Formula & Method & Shortest interatomic distance across the interface [Å] & Interface dipole barrier [eV] \\
\hline
Ni2Si(100) deposited on CaF2(111) & r²SCAN+rVV10 & 1.99 & 1.40 \\